First-principles data

Compound & Space group & Theory & Remark & Result \\
\hline
MnWVGe & F-43m & SOGGA & not the ground state; doubtful & V/N 13 A^3/atom \\
CuMoTi$_2$ & Fm-3m & EAM (force field) & - & lowest Γ-point phonon frequency excluding acoustic modes (imaginary reported as negative) 193.3 1/cm \\